Computed values

compound  space group  system  method  remark  result  experimental value
MgO  Fm-3m  (001) surface, 6.2 Å film  DFT-PBE  doubtful: it includes the strain energy of another functional's geometry  specific surface energy 0.76 J m-2  surface energy 1.15 J/m² ((001) face, extrapolated to 0 K)
titania (TiO2)  Pnma  (001) surface plane, 9.0 Å film  DFT-PBEsol  -  conduction band minimum below the vacuum level 4.01 eV  TiO2 (phase not stated): electron affinity 3.9 eV